Calculations on the reaction Si-H* + AlH3(NMe3) → Si-AlH2(NMe3)* + H2 (ligand exchange on a hydrogen-ended surface) on Si(100)-(2×1), with one H on each dimer atom (1.18 nm² cell) with transition-state theory on HSE06-D3(BJ)//r2SCAN+rVV10 with a ωB97M-V cluster correction (remark: not checked against measurements) yield a log10(kf/s⁻¹) at 100 °C starting from the adsorbed pre-reaction complex of -7.3, a log10(kf/s⁻¹) at 200 °C starting from the adsorbed pre-reaction complex of -3.0, a log10(kf/s⁻¹) at 300 °C starting from the adsorbed pre-reaction complex of -0.3 and a log10(kf/s⁻¹) at 400 °C starting from the adsorbed pre-reaction complex of 1.7.
With r2SCAN, we obtain for Br at a vacancy trap on the Al sublattice of IrAl in Pm-3m (bromine with 8 Ir and 6 Al in its coordination shell) (remark: the real crystal is probably full of vacancies, unlike this ideal one) a d_min(Br-Ir) of 2.72 Å, a d_min(Br-Al) of 3.00 Å and a Br offset from the closest perfect-lattice Al position (a vacancy) of 0.00 Å.
With LC-ωPBE + transition-state theory with a kT/h prefactor, we obtain for a Si dangling bond back-bonded to three C atoms near the interface of SiO2 on the polar faces of 4H-SiC (model 3) (0.6 Å into the 4H-SiC from interface 1, the Si face, (0001), of 4H-SiC against SiO2, total charge 0, reaction: Si• + HF → Si-F + H) (remark: one path at one site in one model; the released atom ends up bonded, not free; not checked against measurements) a log10(kf/s⁻¹) with zero-point energy correction at 125 °C of 0.9, a log10(kf/s⁻¹) with zero-point energy correction at 400 °C of 6.0, a zero-point-corrected log10 of the reverse reaction rate in s⁻¹ at 125 °C of -37.4 and a zero-point-corrected log10 of the reverse reaction rate in s⁻¹ at 400 °C of -16.6.
Calculations on S at a vacancy trap on the Ti sublattice of TiSi2 in Cmcm (S adjacent to 8 Si) with r2SCAN (remark: rough, from a coarse k-mesh) yield a relaxation volume ΔV_rel of 10.0 Å^3.
Calculations on the ligand transfer F* + SiFCl3 → Cl* + SiF2Cl2, which hands Cl to a top Al atom (originally bonded to 3 O and 3 F) on fluorine-passivated α-Al2O3(0001) with 15.3 fluorine atoms per nm² (surface area of 1.37 nm² per cell) with HSE06-D3(BJ)//r2SCAN+rVV10 (remark: not checked against measurements; a surface atom is also pulled from its site) yield a ΔE from separated reactants to adsorbed products, prior to desorption of 1.81 eV.
With binary-encounter-Bethe (BEB) theory on Hartree-Fock orbitals with an ωB97M-V threshold, we obtain for gaseous AlEt2 (name: diethylaluminium) (remark: this method missed its lab check) a total electron-impact ionization cross section at the peak of 15.1 Å².
With r2SCAN on HSE06 geometries, we obtain for the C_N-C_N complex in h-BN in P63/mmc (at the measured lattice, charge -1, spin 1/2, about C2v symmetry, nucleus: N with 3 B at 1.41 to 1.45 Å, 2.58 Å from the atom with the most spin) (remark: in a test radical the isotropic part was over 25% off the all-electron value) a ¹⁴N isotropic hyperfine coupling constant of -0.83 MHz and a ¹⁴N dipolar HFCC A_dip (A∥ = A_iso + 2A_dip) of -0.27 MHz.
With r2SCAN molecular dynamics, we obtain for one impact of a neutral 25 eV Ar atom on clean (-111) surface of monoclinic HfO2 (incident 30° off normal, on a line 0.55 Å from Hf 1.2 Å below the top and 1.68 Å from O 0.6 Å below the top, slab at 0 K) (remark: one trajectory, not a mean) a largest depth attained by Ar along the inward normal from the uppermost host atom (negative above it) of -0.23 Å, a projectile–Hf distance of closest approach of 1.60 Å, a projectile–O distance of closest approach of 2.03 Å, a largest kinetic energy acquired by a recoiling O atom of the target of 0.83 eV and a largest kinetic energy acquired by a recoiling Hf atom of the target of 8.99 eV.
With r2SCAN+rVV10, we obtain for ZnO (wurtzite), Na content 16.7% and B content 16.7% of cation sites (zero stress, single Zn32Na8B8O48 SQS, monodomain state) (remark: this method missed its lab check) a d33 of 15.6 pm/V, a d31 of -5.8 pm/V, a d15 of -11.3 pm/V and a film piezoelectric modulus d33,f under substrate clamping, along c of 9.91 pm/V.
With RPBE, we obtain for an isolated Pt adatom on W(100) (remark: the same calculation in r2SCAN+rVV10 missed its lab check on metal adatoms) an energy change on adsorbing an isolated atom on the surface (negative if bound) of -6.157 eV.
Calculations on Ge_3≡Ge• + F near the interface of GeO2 on Ge(001), with the GeO2 nitrided (in the germanium, 0.9 Å away from interface 2) with HSE06 (remark: one site in one model; the site was built around H, so may be tight; a lower structure may be missing; the defect moves or rebonds away from this site; not checked against measurements) yield an energy required to remove the F atom to a free neutral atom at fixed defect charge -1 of 1.53 eV.
Calculations on He migration by the interstitial mechanism in Mo3Al in Pm-3n (under 1 bar of He, as if the solution stayed dilute and no compound formed) with r2SCAN + harmonic transition-state theory (remark: not checked against measurements) yield a log10 permeability in atoms/(m·s) at 100 °C of -56.2, a log10 permeability in atoms/(m·s) at 400 °C of -24.0 and a log10 permeability in atoms/(m·s) at 800 °C of -9.0.
Calculations on a Si vacancy–H complex near the Si4O5N2/Si(001) interface (in the silicon, 3.4 Å away from interface 1) with r2SCAN (remark: one site in one model; a nearby site is lower; a lower state of another sort isn't counted; a broken-symmetry spin state; not checked against measurements) yield an energy required to remove the H atom to a free neutral atom at fixed defect charge 0 of 3.29 eV, a dissociation energy to release a free H atom with the Fermi level at the VBM of Si (positive if bound) of 3.29 eV and an energy gained on binding a free hydrogen atom when the Fermi level lies at silicon mid-gap of 3.29 eV.
With transition-state theory on r2SCAN+rVV10, we obtain for the reaction PH3(g) → PH2* + H* (dissociative adsorption; PH2 goes to the Si atom and H to the Ge atom) at the two atoms of one dimer (bare Si and bare Ge) on clean Si0.5Ge0.5(001)-(2×1) at the in-plane lattice constant of Si (−2.0% strain) (A = 2.36 nm² per surface cell) (remark: this method missed its lab check on barriers; one random arrangement of the alloy) a log10(rate/s⁻¹) per free site from the gas at 1 Torr, 600 °C of 4.4, a log10(rate/s⁻¹) per free site from the gas at 1 Torr, 800 °C of 4.0, a log10(rate/s⁻¹) per free site from the gas at 1 Torr, 1000 °C of 3.8, a lg(k/s⁻¹), adsorbed state → TS, at 400 °C of 6.5, a lg(k/s⁻¹), adsorbed state → TS, at 600 °C of 7.9 and a lg(k/s⁻¹), adsorbed state → TS, at 800 °C of 8.7.
Calculations on an O atom (neighbours Ga at 1.85 Å (which has 4 O), Ga at 1.90 Å (4 O), Ga at 1.91 Å (5 O); 2.31 Å from the defect) at an O vacancy with one H 2.1 Å away (charge -1; as H on metal; the missing O was bonded to 3 Ga; the metals nearest to the vacant site are Ga at 1.5 Å, Ga at 1.7 Å, Ga at 2.5 Å, Ga at 3.5 Å and Zn at 3.5 Å) in amorphous Ga-Zn mixed oxide with a molar Ga-to-Zn ratio of 5:1 with r2SCAN ΔSCF (remark: not checked against measurements; a learned potential made the glass; metals trap two of the electrons; without the cell's charged background, about 0.2 eV higher per unit of positive charge) yield an oxygen 1s core-level binding energy minus its mean value in the film without defects of -0.58 eV.
Calculations on Y solute in TiAl3 in I4/mmm (element-rich limits at μi = μi(pure element) or where a vacancy formation energy reaches zero, other compounds neglected) with PBEsol on r2SCAN geometries (remark: the same calculation in r2SCAN missed its lab check) yield an equilibrium activation energy Q for diffusion via Al vacancies in the Ti-rich limit, measured from its lowest-energy site of 2.97 eV and an equilibrium activation energy for diffusion by the Al vacancy mechanism, relative to its most stable site (Al-rich limit) of 5.44 eV.
With rev-vdW-DF2//r2SCAN+rVV10, we obtain for the reaction NH3(g) + CH3* → NH2* + CH4(g) (exchange with a surface group; the molecule's H atom bonds to the surface group's C atom, and the rest of the molecule stays on the surface) at a surface Al atom next to Ga on GaN(0001) with co-adsorbed H on surrounding sites (0.75 ML H coverage, H on an adjacent Ga, 1.05 nm² surface cell) (remark: not checked against measurements) an activation energy with respect to the adsorbed reactant of 1.18 eV, an ETS − E(separated reactants) of -0.59 eV and a reverse activation energy from the adsorbed products of 0.71 eV.
With rev-vdW-DF2, we obtain for the reaction Co(acac)3* + H* → Co(acac)2* + Hacac* on Co/Si-terminated CoSi(100) precovered with 10.2 H per nm² (1.56 nm² cell, Hacac: acetylacetone (enol), acac: acetylacetonate) (remark: this method missed its lab check on clean surfaces' barriers; the barrier may be too low, as DFT didn't follow the whole path; DFT didn't follow the whole path) a transition-state energy relative to the separately adsorbed reactants of 0.91 eV.
With HSE06, we obtain for C on O's site next to C on O's site in β-Ga2O3 in C2/m (charge +1, spin 1/2, on the O site with 3 Ga at a mean 1.91 Å and the O site with 3 Ga at a mean 1.91 Å, about Ci symmetry, nucleus: O with 3 Ga at 1.81 to 1.95 Å, 3.36 Å from the atom with the most spin, mean of 2 alike) a principal component of A(¹⁷O) with the smallest absolute value of -5.71 MHz, an oxygen-17 hyperfine interaction tensor eigenvalue with the middle absolute value of -5.92 MHz, a largest-magnitude principal value of the ¹⁷O hyperfine tensor of -14.2 MHz and an A_iso^core(¹⁷O) of 2.00 MHz.
With r2SCAN on HSE06 geometries, we obtain for B on Mg's site next to a vacancy of O in MgO in Fm-3m (charge +2, spin 1/2, about Cs symmetry, nucleus: B with 3 O at 1.40 Å and 3 Mg at 2.44 to 2.45 Å, part of the defect, 4.87 Å from the atom with the most spin) a CQ(¹¹B) of 3.46 MHz and a Voronoi spin population of the atom of 0.019 electrons.
With optB88-vdW//rev-vdW-DF2, we obtain for the reaction CpH* → (Cp)* + H* on Cu(111) (remark: not checked against measurements) a surface reaction energy ΔE, each adsorbate in its own cell of -0.33 eV.
With HSE06, we obtain for Re_Zn in ZnInGaO4 in R3m (remark: spin-orbit coupling matters here, and is left out; less sure for a partly filled d or f shell; a charge may not be stable; an unsure finite-size correction; the carriers may be the host's own; the host's gap may be too narrow) a transition level (5+/4+) above Ev of 0.14 eV.
Calculations on interstitial Ni in zinc-blende InP in F-43m (charge +1, 1 unpaired electron, no free-carrier scattering, 1e20 defects/cm³) with HSE06 (partly with r2SCAN force constants) + T-matrix and Boltzmann transport (remark: the same calculation in r2SCAN missed its lab check on dopants that give free carriers; the defect's scattering is probably a little low; leaves out scattering by the defect's spin or reorientation; from a small supercell, whose images affect the defect strongly) yield a κ_lat at room temperature with boundary scattering (L = 20 nm) of 3.77 W/mK, a κ_lat at room temperature with boundary scattering (L = 100 nm) of 7.99 W/mK and a κ_lat at room temperature with boundary scattering (L = 1000 nm) of 15.2 W/mK.
Calculations on the Al-O bond-breaking reaction in wet etching of Al silicate by aqueous HF (cluster model Al(OH)2(H2O)-OSi(OH)3) (3 additional explicit waters, etchant concentration 1 mol/L, via initial coordination of the entering group to the metal) with ωB97M-V/SMD//B3LYP-D4 (remark: this method missed its lab check; includes the metal's uptake of water; the metal may hold too few waters; forms with a further bridge, which can be much lower, were left out) yield an electronic complexation energy (reactant complex minus separated reactants) of -95.1 kJ/mol.
With r2SCAN, we obtain for Si on As's site next to interstitial Li in zinc-blende GaAs in F-43m (charge 0, C3v symmetry, local vibrational mode: the 4th highest of 4, shared by the defect's Si and Li) a fraction of the mode's kinetic energy localized on the defect's Li atom of 0.55, a fraction of the mode's kinetic energy localized on the defect's Si atom of 0.25, a fractional contribution to the mode kinetic energy from a Ga neighbour 2.37 Å away from the Si of the defect of 0.12 and an angle of the mode eigenvector to a ⟨111⟩ axis at the defect's lithium atom of 1 deg.
Calculations on Ru(C2H4)Cl3 on Al/Ru-terminated RuAl(110) with r2SCAN+rVV10//rev-vdW-DF2 (remark: the same calculation in rev-vdW-DF2 missed its lab check; the slab's lower magnetic state isn't used) yield a formation energy relative to Ru(s), CH4(g), HCl(g) and H2(g) of -1.71 eV.
Calculations on an O atom (bonded to 3 In and 1 Zn; 2.85 Å from the defect) at interstitial H (charge -1; as a hydroxyl; nearest metals In at 2.4 Å, In at 2.5 Å, Zn at 2.6 Å, In at 2.7 Å and In at 2.8 Å) in amorphous In-Zn mixed oxide with a molar In-to-Zn ratio of 2:1 with r2SCAN (remark: not checked against measurements; a learned potential made the glass; it may ionize in a larger cell; metals trap two of the electrons, and in HSE06 such forms are almost never as stable as charge +1; includes a lasting rearrangement of the glass; without the cell's charged background, about 0.2 eV higher per unit of positive charge; with the core hole its sign may differ) yield an initial-state chemical shift of the O 1s binding energy from its mean in the defect-free film of 0.50 eV and a defect-induced initial-state shift in the O 1s binding energy of the same atom of 0.01 eV.
Calculations on one CO2 molecule in amorphous GeSe2 (at one cell's bottleneck, centred 1.75 Å from the nearest atom of the undisturbed glass, closest contact C to Se 2.99 Å) with transition-state theory on r2SCAN+rVV10 (remark: not checked against measurements; a learned potential made the glass; counted from a lower form of the glass; uncertain by an order of magnitude or more; a real film may be far more permeable) yield a decimal logarithm of the permeability P (mol m⁻¹ s⁻¹ Pa⁻¹) of that simulation cell in the dilute-gas limit at 200 °C of -25.3 and a decimal logarithm of the permeability P (mol m⁻¹ s⁻¹ Pa⁻¹) of that simulation cell in the dilute-gas limit at 400 °C of -22.3.
Calculations on the reaction Ni(CH2CHCH2)(Cp)* + H* → Ni(Cp)* + CH3CHCH2* on Ni/Si-terminated NiSi(111) precovered with 2.6 H per nm² (in-plane cell area 1.16 nm²) with rev-vdW-DF2 (remark: this method missed its lab check on clean surfaces' barriers; the layer rearranges into a higher form than its reference, and a lower one may exist; the path may rise further; only an estimate, as no saddle converged) yield a transition-state energy relative to the separately adsorbed reactants of 0.59 eV.
With PBEsol on rescaled r2SCAN geometries, we obtain for a free-standing 4.71 nm thick (010) film of ZrSi2 in Cmcm (31 atomic layers, both faces Si-terminated and cut 2.14 Å above the next Zr layer, 300 K, current along [001]) (remark: not checked against measurements) a G_ball/W of 22.8 G₀/nm, a ballistic conductance per unit cross-sectional area of 0.379 ×10¹⁵ S/m², a per-area ballistic conductance ratio (G/A)/(G/A)_bulk of 1.00 and a σ/σ_bulk in the constant relaxation time approximation with τ = τ_bulk of 0.873.
With r2SCAN, we obtain for Os on Ti's site in rutile TiO2 in P42/mnm (net spin 0 μB at charge +4 and 1 μB at charge +3) (remark: an unsure charge correction; depends on the cell's size; such values missed their lab check) a relaxation energy in charge state +4, from the equilibrium geometry of charge state +3 of 0.65 eV, a Huang–Rhys factor for lattice relaxation after the charge-state change +3 → +4, evaluated in charge state +4 of 10, an effective vibrational energy ħΩ of the charge +4 state along the +4/+3 configuration coordinate of 52 meV, a relaxation energy in charge state +3, from the equilibrium geometry of charge state +4 of 0.70 eV, a Huang–Rhys factor for lattice relaxation after the charge-state change +4 → +3, evaluated in charge state +3 of 11 and an effective vibrational energy ħΩ of the charge +3 state along the +4/+3 configuration coordinate of 52 meV.
With r2SCAN+rVV10, we obtain for the etch step (*CH2)SiF(CH3)2 + HF(g) → *CH3 + SiF2(CH3)2(g) (HF breaking the last Si-C back bond) on single-silanol-terminated (101) surface of α-cristobalite SiO2 with a hydroxyl density of 4.9 nm⁻² (simulation cell of 1.63 nm²) (remark: not checked against measurements) an energy of adsorption before reaction (negative = favourable) of -0.38 eV, an energy of the separated products relative to the separated reactants of -1.17 eV, a reaction energy before product desorption (relative to isolated reactants) of -1.59 eV and an E_des of the gaseous product of 0.42 eV.